Calculated properties

GeZr$_{2}$O$_{6}$ (C2), [001] axis strained uniaxially by +1% / mBJ / mean electron effective mass 1.91 electron masses
SrCaTi$_{2}$O$_{6}$ (P4/mmm) / PW91 / mean electron effective mass 0.52 electron masses
InGaPAs (Cm), -3% biaxial strain in the (001) plane / DFT (PBE) (remark: doubtful: the gap is so narrow that the bands may be inverted) / mean electron effective mass 0.03 electron masses
YAgSTe (Pmm2), +2% biaxial strain in the (001) plane / DFT (r2SCAN) (remark: doubtful) / mean electron effective mass 0.41 electron masses
WSeTe (P-6m2), under biaxial strain of +2% in the (0001) plane / vdW-DF-cx / mean electron effective mass 0.46 electron masses
LiHNb$_{2}$O$_{6}$ (R3) / WC (remark: doubtful: the k-points may have missed a band edge, or a crossing of bands) / mean electron effective mass 1.77 electron masses
InS (Pnnm) / DFT (PBE) / mean electron effective mass 0.41 electron masses [observed: electron mass = 0.4 m_e (orthorhombic)]
BaCaTi$_{2}$O$_{6}$ (Fm-3m), +1.5% biaxial strain parallel to (111), zero out-of-plane strain / optB88-vdW (remark: doubtful: the result may have an error that comes from the set-up or the analysis) / mean electron effective mass 0.59 electron masses
ScBa$_{2}$TaO$_{6}$ (P4/mmm) / DFT (PBEsol) / mean electron effective mass 0.54 electron masses
Ge2ScSbTe5 (Cm) / rSCAN / mean electron effective mass 0.11 electron masses
zincblende InP (F-43m) / revPBE / mean electron effective mass 0.04 electron masses [observed: electron mass = 0.077 m_e (at Γ)]
AgSbBr$_{4}$ (P3m1) / DFT (LDA) / mean electron effective mass 1.19 electron masses
InGa$_{5}$Te$_{6}$, freestanding sheet, biaxially strained in plane by -1.2% / r2SCAN+D3(BJ) / mean electron effective mass 0.39 electron masses
wurtzite CdTe (P63mc) / DFT (LDA) / mean electron effective mass 0.06 electron masses [observed: CdTe (F-43m): electron mass = 0.11 m_e (298 K)]
Sc$_{2}$InGa$_{3}$N$_{6}$ (P31m) / DFT (PBEsol) / mean electron effective mass 0.22 electron masses
LuScTa$_{2}$O$_{8}$ (C2), under biaxial strain of -3% in the (001) plane / DFT (PBE) / mean electron effective mass 1.45 electron masses
SiO$_{2}$ (Cc) / DFT (r2SCAN) / mean electron effective mass 0.55 electron masses [observed: SiO2 (amorphous): electron mass = 0.5 m_e (film, tunnelling effective mass, thermally grown thin oxide, Fowler-Nordheim tunnelling)]
Mo$_{2}$SSe$_{3}$, freestanding sheet, biaxially strained in plane by -1.5% / DFT (PBE) (remark: doubtful) / mean electron effective mass 0.65 electron masses
Cu$_{4}$InGa$_{3}$O$_{8}$ (P-3m1), +2.25% [11-20]/[0001] shear strain / DFT (PBEsol) / mean electron effective mass 0.54 electron masses
CdSnCl$_{4}$ (C2/m), constrained to the PbSnCl$_{4}$ lattice / rev-vdW-DF2 / mean electron effective mass 0.92 electron masses
Mg$_{3}$Cd$_{4}$HgSe$_{8}$ (Pm), under biaxial strain of +2% in the (010) plane / revPBE+D3 / mean electron effective mass 0.12 electron masses
normal spinel MgGa$_{2}$O$_{4}$, under biaxial strain of -3% in the (001) plane / mBJ / mean electron effective mass 0.39 electron masses
Ga$_{5}$P$_{3}$As$_{2}$ (R3m), under biaxial strain of +1.2% in the (0001) plane / DFT (PBE) / mean electron effective mass 0.06 electron masses
PbSnHfTiO$_{6}$ (F-43m) / DFT (PBE) (remark: doubtful) / mean electron effective mass 0.26 electron masses